Computed values

At the r2SCAN+SOC level, Zr substituting for Sc (next to 1 Pd, 4 Rh and 3 Zn) in Sc4Rh2PdZn (R-3m) (1 in 16) (remark: doubtful: it includes the strain energy of another functional's geometry) shows a substitution energy E_sub of 0.40 eV.
At the PBEsol level, rhombohedral InZnPtBa (R3m) shows a V/N of 25.8 Å³ per atom.
According to BEEF-vdW, orthorhombic GaAlAu6Sr4 (Fmm2) (remark: doubtful: it includes the strain energy of another functional's geometry) has a ΔH_f of -0.68 eV atom⁻¹.
According to PBEsol+DMFT, monoclinic NiScF5 (C2/c) (remark: not the ground state) has a largest local d moment surviving at long times in the paramagnet of 1.927 Bohr magnetons and a largest instantaneous d-electron local moment of 1.946 Bohr magnetons.
At the PBEsol level, Ge substituting for Bi in La3BiO (R-3m) (1 in 7) shows a DOS near E_F (about ±0.4 eV) of 1.006 states/eV per atom.
According to MACE-MPA-0 (machine-learned potential), neutral Ti_{Zn} in tetragonal ZnNbTi2 (I4/mmm) (36-atom simulation cell, with respect to the elemental phases) has an E_f of 0.83 eV.
According to r²SCAN, cubic AlCo(001) surface (P213) (thickness t = 4.5 Å) has a WF of 4.09 eV.
According to r²SCAN, Ir_{V} in gurimite (V2Ba3O8) (1 out of 8) has a substitution energy E_sub of 9.00 eV.
According to TM, Bi_{Te} (5-fold site) in beta-TeI (C2/m) (1 out of 12) (remark: doubtful: it includes the strain energy of another functional's geometry) has a substitution energy E_sub of -0.10 eV.
At the r²SCAN level, tetragonal MoW2(100) surface (I4/mmm) (thickness t = 11.0 Å) shows a surface energy per unit area of 4.10 J/m2.
According to PBEsol, tetragonal TiRb2Cl4Br2(101) surface (I4/mmm) (thickness t = 11.7 Å) has a surface energy per unit area of 0.07 J/m2.
At the LDA level, monoclinic CoRu5Nb4(110) surface (C2/m) (thickness t = 11.9 Å) shows a DOS near E_F (about ±0.2 eV) of 0.835 states/eV per atom.
At the HSEsol level, tetragonal PtCo3 (I4/mmm) shows a theoretical bandgap energy of 0.00 eV.
At the HISS level, orthorhombic Ta8Ti8C15N (Fmm2) shows a DOS near E_F (about ±0.4 eV) of 0.210 states/eV per atom.
According to MACE-MPA-0 (machine-learned potential), Pd_{Co} in cubic Co6Ti2B (Fm-3m) (1 out of 24) has a substitution energy E_sub of 0.09 eV.
According to HSE12s, monoclinic VNbTa3(100) surface (C2/m) (thickness t = 6.6 Å) (remark: doubtful: it includes the strain energy of another functional's geometry) has a surface energy per unit area of 2.85 J/m2.